According to DFT (r2SCAN), Mg<sub>2</sub>Ni<sub>6</sub>C [Fm-3m] has a plasma energy ħω_p of 2.01 eV, a Fermi velocity v<sub>F</sub> (rms) of 4.29 ×10⁵ m/s and a λ × ρ<sub>0</sub> of 53.7 ×10⁻¹⁶ Ω m².
At the r2SCAN+U level, RbFePaO<sub>5</sub> [C2/c] shows a closest Fe–O contact distance of 1.80 Å, a closest Pa–O contact distance of 2.12 Å and a closest Rb–O contact distance of 2.69 Å.
At the r2SCAN+rVV10 level, In2Ta3Te6 [R32] shows an imaginary part of the interband dielectric function at 3 eV of 13 and an imaginary part of the interband dielectric function at 5 eV of 12.
According to r2SCAN+rVV10 shifted to the HSE06 gap, C<sub>7</sub>H<sub>16</sub>NPSi [P2<sub>1</sub>/m] has a long-wavelength index of refraction of 1.69, a high-frequency relative permittivity of 2.87, a n at 589 nm of 1.74, an optical birefringence (λ → ∞) of 0.289, a birefringence at a wavelength of 589 nm of 0.347 and an Abbe number of 23.
At the r2SCAN+rVV10 level, Rb2AuCl [Cmcm] shows a ΔE<sub>f</sub> of -1.25 eV/atom.
According to r2SCAN+U, NaCeCl4 [P-1] has a ΔE<sub>f</sub> of -2.48 eV/atom.
At the r2SCAN+rVV10 level, Sr<sub>6</sub>IrAu [C2/m] shows a DOS at E<sub>F</sub> of 0.67 per eV per atom.
At the r2SCAN + spin-orbit coupling level, Na<sub>3</sub>PaSn<sub>2</sub>Te<sub>6</sub> [C2/m] shows a r²SCAN bandgap including SOC of 0.64 eV.
According to DFT (r2SCAN), ZrCo<sub>2</sub>Pt [P4/mmm] has a real part of the relative permittivity at 633 nm of 19 and an imaginary part of the dielectric function at 633 nm of 39.
At the DFT (r2SCAN) level, MgRhGa [I4mm] shows a magnetic moment at the Rh site of 0.26 Bohr magnetons.
At the DFT (r2SCAN) level, Ca2NiIr3Sb4 [P-4m2] shows a plasma energy ħω_p of 3.79 eV, a Fermi velocity v<sub>F</sub> (rms) of 4.63 ×10⁵ m/s, a λ × ρ<sub>0</sub> of 17.3 ×10⁻¹⁶ Ω m², a lowest free-carrier plasma energy of 1.99 eV, a maximum Drude plasma frequency of 4.42 eV and a ρ<sub>0λ</sub> along the best axis of 12.7 ×10⁻¹⁶ Ω m².
According to r2SCAN+rVV10, Na3LiPa2Se6 [C2/m] has an avg. Bader charge (Na) of 0.86 e, an avg. Bader charge (Li) of 0.91 e, an avg. Bader charge (Pa) of 2.11 e and an avg. Bader charge (Se) of -1.28 e.
At the r2SCAN+U+rVV10 level, K<sub>3</sub>Cu<sub>2</sub>PdBr<sub>9</sub> [P-3m1] shows a real part of the relative permittivity at 633 nm of -2.0 and an imaginary part of the dielectric function at 633 nm of 3.2.
At the r2SCAN+U level, Ag<sub>2</sub>CuHgF<sub>6</sub> [P2<sub>1</sub>/c] shows a magnetic moment at the Cu site of 0.79 Bohr magnetons.
According to DFT (r2SCAN), ScCo<sub>4</sub>Sn<sub>2</sub>Ge<sub>4</sub> [I-42m] has a Fermi-level DOS projected onto Sc 3d orbitals (per eV per Sc atom) of 0.60, a Fermi-level DOS projected onto Co 3d orbitals (per eV per Co atom) of 0.69, a Fermi-level DOS projected onto Sn 5s orbitals (per eV per Sn atom) of 0.016, a Fermi-level DOS projected onto Sn 5p orbitals (per eV per Sn atom) of 0.20, a Fermi-level DOS projected onto Ge 4s orbitals (per eV per Ge atom) of 0.042 and a Fermi-level DOS projected onto Ge 4p orbitals (per eV per Ge atom) of 0.18.
According to r2SCAN+rVV10, La<sub>4</sub>BiSbN [Cmcm] has a magnetic moment per atom of 0.00 μB/atom.